First-principles data

Y₂NiZn, (110)-oriented film, thickness t ≈ 10 Å
functional: vdW-DF-cx
work function φ: 2.68 eV

V₅Se₄ (No. 87), (101) surface, film 12.3 angstroms in thickness
functional: OFR2
remark: doubtful: the cells may differ in a second way, such as a distortion that only some of them made, so their differences needn't come from the stated change
work function φ: 3.91 eV

MnPd₄ (No. 87), (001) surface, film 3.9 angstroms in thickness
functional: DFT (PBEsol)
remark: not the ground state
work function φ: 5.01 eV

MoVTe₄ (No. 8), two-dimensional (2D) nanosheet, 2 monolayers
functional: vdW-DF2
remark: doubtful
work function φ: 4.87 eV

Sc₅NiAg₄ (No. 123), (110) surface, film 9.3 angstroms in thickness
functional: SOGGA
work function φ: 3.48 eV

V₃WCr (No. 12), (001) surface, film 11.7 angstroms in thickness
functional: HSE06 hybrid DFT
work function φ: 3.70 eV

Au3Cu2In (Cmmm), (010) surface, 6.5 Å film
functional: DFT (PBEsol)
remark: doubtful
work function φ: 4.57 eV

Heusler Rh2CuSn (Fm-3m), (110) surface, 8.7 Å film
functional: DFT-LDA
work function φ: 5.03 eV